First-principles data

WMoSe2S2 (P-6m2), 2 + 2 superlattice
functional: PBE+D3(BJ)
maximum zone-centre phonon frequency ω_max of the modelled cell: 455.3 cm^-1
harmonic mean of the directional hole effective masses: 0.750 m0
VRH shear modulus G: 46.42 GPa
VRH-averaged elastic modulus E: 111.1 GPa
C11: 218.7 GPa
C12: 45.47 GPa

SbAsSSeI2 (Pm), 1 + 1 superlattice
functional: PET-MAD-S 1.6+D3(BJ) (machine-learned potential)
maximum zone-centre phonon frequency ω_max of the modelled cell: 360.9 cm^-1

TiMoSe2S2 (P-6m2), 2 + 2 superlattice
functional: GFN1-xTB (tight binding)
remark: doubtful: it relaxed to a cell whose proportions differ from the given one's by over 8%
maximum zone-centre phonon frequency ω_max of the modelled cell: 342.8 cm^-1

NbMoTiVSi4 (Pmm2), 1 + 1 superlattice
functional: MACE-MPA-0 (machine-learned potential)
maximum zone-centre phonon frequency ω_max of the modelled cell: 303.5 cm^-1